Calculated properties

Formula & System & Theory & Remark & Result \\
\hline
As + Hg system (two neutral atoms in free space) & head-on impact, CM-frame energies, lowest electronic state obtained & scalar-relativistic Hartree-Fock & not checked against measurements & distance of closest approach (at 1 eV) 2.383 Å; distance of closest approach (at 3 eV) 2.068 Å; distance of closest approach (at 10 eV) 1.742 Å; distance of closest approach (at 30 eV) 1.461 Å; distance of closest approach (at 100 eV) 1.177 Å; distance of closest approach (at 300 eV) 0.938 Å \\
Co + Re system (two neutral atoms in free space) & head-on impact, CM-frame energies, lowest electronic state obtained & scalar-relativistic PBE0 & not checked against measurements & distance of closest approach (at 300 eV) 0.848 Å; distance of closest approach (at 1000 eV) 0.644 Å; distance of closest approach (at 3000 eV) 0.4689 Å \\
O + Ga system (two neutral atoms in free space) & head-on impact, CM-frame energies, lowest electronic state obtained & scalar-relativistic r2SCAN & not checked against measurements & distance of closest approach (at 1000 eV) 0.3937 Å; distance of closest approach (at 3000 eV) 0.2505 Å \\
an isolated pair of neutral As and Zr atoms & lowest electronic state found, head-on collision, by centre-of-mass energy & scalar-relativistic MP2 & not checked against measurements & distance of closest approach (at 1 eV) 1.818 Å; distance of closest approach (at 3 eV) 1.752 Å; distance of closest approach (at 10 eV) 1.609 Å; distance of closest approach (at 30 eV) 1.390 Å; distance of closest approach (at 100 eV) 1.110 Å; distance of closest approach (at 300 eV) 0.853 Å \\
Mo + In system (two neutral atoms in free space) & head-on impact, CM-frame energies, lowest electronic state obtained & scalar-relativistic r2SCAN & not checked against measurements & distance of closest approach (at 1 eV) 2.170 Å; distance of closest approach (at 3 eV) 2.022 Å; distance of closest approach (at 10 eV) 1.771 Å; distance of closest approach (at 30 eV) 1.507 Å; distance of closest approach (at 100 eV) 1.203 Å; distance of closest approach (at 300 eV) 0.938 Å \\
Ga + Ir system (two neutral atoms in free space) & head-on impact, CM-frame energies, lowest electronic state obtained & scalar-relativistic r2SCAN & not checked against measurements; lacks spin-orbit coupling, which matters here & distance of closest approach (at 1 eV) 1.769 Å; distance of closest approach (at 3 eV) 1.705 Å; distance of closest approach (at 10 eV) 1.566 Å; distance of closest approach (at 30 eV) 1.370 Å; distance of closest approach (at 100 eV) 1.120 Å \\
an isolated pair of neutral Si and Zn atoms & lowest electronic state found, head-on collision, by centre-of-mass energy & scalar-relativistic PBE0 & not checked against measurements & distance of closest approach (at 1 eV) 1.818 Å; distance of closest approach (at 3 eV) 1.674 Å; distance of closest approach (at 10 eV) 1.436 Å; distance of closest approach (at 30 eV) 1.170 Å; distance of closest approach (at 100 eV) 0.895 Å; distance of closest approach (at 300 eV) 0.686 Å \\
Pd + Cs system (two neutral atoms in free space) & head-on impact, CM-frame energies, lowest electronic state obtained & scalar-relativistic CCSD(T) & not checked against measurements & distance of closest approach (at 3000 eV) 0.525 Å \\
Se + Hf system (two neutral atoms in free space) & head-on impact, CM-frame energies, lowest electronic state obtained & scalar-relativistic CCSD(T) & not checked against measurements & distance of closest approach (at 1000 eV) 0.671 Å \\
O + Sr system (two neutral atoms in free space) & head-on impact, CM-frame energies, lowest electronic state obtained & scalar-relativistic Hartree-Fock & not checked against measurements & distance of closest approach (at 3000 eV) 0.2777 Å \\
N + Sn system (two neutral atoms in free space) & head-on impact, CM-frame energies, lowest electronic state obtained & scalar-relativistic Hartree-Fock & not checked against measurements & distance of closest approach (at 1000 eV) 0.4493 Å; distance of closest approach (at 3000 eV) 0.2875 Å \\
an isolated pair of neutral Cd and Sb atoms & lowest electronic state found, head-on collision, by centre-of-mass energy & scalar-relativistic MP2 & not checked against measurements & distance of closest approach (at 1 eV) 2.353 Å; distance of closest approach (at 3 eV) 2.059 Å; distance of closest approach (at 10 eV) 1.776 Å; distance of closest approach (at 30 eV) 1.515 Å; distance of closest approach (at 100 eV) 1.236 Å; distance of closest approach (at 300 eV) 0.988 Å \\
Tc + Ta system (two neutral atoms in free space) & head-on impact, CM-frame energies, lowest electronic state obtained & scalar-relativistic Hartree-Fock & not checked against measurements & distance of closest approach (at 300 eV) 0.937 Å; distance of closest approach (at 1000 eV) 0.710 Å; distance of closest approach (at 3000 eV) 0.524 Å \\
O + Cr system (two neutral atoms in free space) & head-on impact, CM-frame energies, lowest electronic state obtained & scalar-relativistic LDA & not checked against measurements & distance of closest approach (at 1 eV) 1.180 Å; distance of closest approach (at 3 eV) 1.145 Å; distance of closest approach (at 10 eV) 1.055 Å; distance of closest approach (at 30 eV) 0.911 Å; distance of closest approach (at 100 eV) 0.719 Å; distance of closest approach (at 300 eV) 0.550 Å \\
Sn + Cs system (two neutral atoms in free space) & head-on impact, CM-frame energies, lowest electronic state obtained & scalar-relativistic ωB97M-V & not checked against measurements & distance of closest approach (at 1000 eV) 0.744 Å; distance of closest approach (at 3000 eV) 0.534 Å \\
He + O system (two neutral atoms in free space) & head-on impact, CM-frame energies, lowest electronic state obtained & scalar-relativistic LDA & not checked against measurements & distance of closest approach (at 1000 eV) 0.1224 Å; distance of closest approach (at 3000 eV) 0.0556 Å \\
He + Ge system (two neutral atoms in free space) & head-on impact, CM-frame energies, lowest electronic state obtained & scalar-relativistic Hartree-Fock & not checked against measurements & distance of closest approach (at 1 eV) 1.684 Å; distance of closest approach (at 3 eV) 1.356 Å; distance of closest approach (at 10 eV) 1.060 Å; distance of closest approach (at 30 eV) 0.825 Å; distance of closest approach (at 100 eV) 0.582 Å; distance of closest approach (at 300 eV) 0.381 Å \\
an isolated pair of neutral Sc and Kr atoms & lowest electronic state found, head-on collision, by centre-of-mass energy & scalar-relativistic LDA & not checked against measurements & distance of closest approach (at 1 eV) 2.216 Å; distance of closest approach (at 3 eV) 1.972 Å; distance of closest approach (at 10 eV) 1.676 Å; distance of closest approach (at 30 eV) 1.388 Å; distance of closest approach (at 100 eV) 1.068 Å; distance of closest approach (at 300 eV) 0.804 Å \\
Rb + Re system (two neutral atoms in free space) & head-on impact, CM-frame energies, lowest electronic state obtained & scalar-relativistic MP2 & not checked against measurements; lacks spin-orbit coupling, which matters here; less sure, as one determinant describes the pair poorly & distance of closest approach (at 1 eV) 2.646 Å; distance of closest approach (at 3 eV) 2.115 Å \\
K + Nb system (two neutral atoms in free space) & head-on impact, CM-frame energies, lowest electronic state obtained & scalar-relativistic LDA & not checked against measurements & distance of closest approach (at 1 eV) 2.031 Å; distance of closest approach (at 3 eV) 1.845 Å; distance of closest approach (at 10 eV) 1.599 Å; distance of closest approach (at 30 eV) 1.344 Å; distance of closest approach (at 100 eV) 1.053 Å; distance of closest approach (at 300 eV) 0.808 Å \\
Mo + Ag system (two neutral atoms in free space) & head-on impact, CM-frame energies, lowest electronic state obtained & scalar-relativistic PBE0 & not checked against measurements & distance of closest approach (at 1000 eV) 0.692 Å; distance of closest approach (at 3000 eV) 0.4911 Å \\
Zr + Pd system (two neutral atoms in free space) & head-on impact, CM-frame energies, lowest electronic state obtained & scalar-relativistic Hartree-Fock & not checked against measurements & distance of closest approach (at 1000 eV) 0.681 Å; distance of closest approach (at 3000 eV) 0.4814 Å \\
Rh + Te system (two neutral atoms in free space) & head-on impact, CM-frame energies, lowest electronic state obtained & scalar-relativistic Hartree-Fock & not checked against measurements & distance of closest approach (at 1 eV) 2.106 Å; distance of closest approach (at 3 eV) 1.979 Å; distance of closest approach (at 10 eV) 1.753 Å; distance of closest approach (at 30 eV) 1.510 Å; distance of closest approach (at 100 eV) 1.234 Å; distance of closest approach (at 300 eV) 0.975 Å \\
an isolated pair of neutral Sb and La atoms & lowest electronic state found, head-on collision, by centre-of-mass energy & scalar-relativistic Hartree-Fock & not checked against measurements & distance of closest approach (at 1 eV) 2.405 Å; distance of closest approach (at 3 eV) 2.234 Å; distance of closest approach (at 10 eV) 1.969 Å; distance of closest approach (at 30 eV) 1.674 Å; distance of closest approach (at 100 eV) 1.324 Å; distance of closest approach (at 300 eV) 1.024 Å \\
N + Ru system (two neutral atoms in free space) & head-on impact, CM-frame energies, lowest electronic state obtained & scalar-relativistic ωB97M-V & not checked against measurements & distance of closest approach (at 1000 eV) 0.4235 Å; distance of closest approach (at 3000 eV) 0.2754 Å \\
Ca + Cs system (two neutral atoms in free space) & head-on impact, CM-frame energies, lowest electronic state obtained & scalar-relativistic Hartree-Fock & not checked against measurements & distance of closest approach (at 1 eV) 3.276 Å; distance of closest approach (at 3 eV) 2.594 Å; distance of closest approach (at 10 eV) 2.032 Å; distance of closest approach (at 30 eV) 1.612 Å; distance of closest approach (at 100 eV) 1.206 Å; distance of closest approach (at 300 eV) 0.893 Å \\
As + In system (two neutral atoms in free space) & head-on impact, CM-frame energies, lowest electronic state obtained & scalar-relativistic LDA & not checked against measurements & distance of closest approach (at 1 eV) 1.864 Å; distance of closest approach (at 3 eV) 1.769 Å; distance of closest approach (at 10 eV) 1.594 Å; distance of closest approach (at 30 eV) 1.375 Å; distance of closest approach (at 100 eV) 1.117 Å; distance of closest approach (at 300 eV) 0.892 Å \\
B + V system (two neutral atoms in free space) & head-on impact, CM-frame energies, lowest electronic state obtained & scalar-relativistic CCSD(T) & not checked against measurements & distance of closest approach (at 1 eV) 1.387 Å; distance of closest approach (at 3 eV) 1.282 Å; distance of closest approach (at 10 eV) 1.102 Å; distance of closest approach (at 100 eV) 0.694 Å; distance of closest approach (at 300 eV) 0.497 Å; distance of closest approach (at 1000 eV) 0.3083 Å \\
Be + Tc system (two neutral atoms in free space) & head-on impact, CM-frame energies, lowest electronic state obtained & scalar-relativistic r2SCAN & not checked against measurements & distance of closest approach (at 300 eV) 0.543 Å; distance of closest approach (at 1000 eV) 0.3539 Å; distance of closest approach (at 3000 eV) 0.2133 Å \\
Y + In system (two neutral atoms in free space) & head-on impact, CM-frame energies, lowest electronic state obtained & scalar-relativistic MP2 & not checked against measurements; less sure, as one determinant describes the pair poorly & distance of closest approach (at 1 eV) 2.301 Å; distance of closest approach (at 3 eV) 2.116 Å \\
Cu + Ga system (two neutral atoms in free space) & head-on impact, CM-frame energies, lowest electronic state obtained & scalar-relativistic LDA & not checked against measurements & distance of closest approach (at 1 eV) 1.657 Å; distance of closest approach (at 3 eV) 1.579 Å; distance of closest approach (at 10 eV) 1.423 Å; distance of closest approach (at 30 eV) 1.225 Å; distance of closest approach (at 100 eV) 0.992 Å; distance of closest approach (at 300 eV) 0.777 Å \\
an isolated pair of neutral H and He atoms & lowest electronic state found, head-on collision, by centre-of-mass energy & scalar-relativistic r2SCAN & not checked against measurements & distance of closest approach (at 1 eV) 1.205 Å; distance of closest approach (at 3 eV) 0.829 Å; distance of closest approach (at 10 eV) 0.4754 Å; distance of closest approach (at 30 eV) 0.2846 Å; distance of closest approach (at 100 eV) 0.1503 Å; distance of closest approach (at 300 eV) 0.0712 Å \\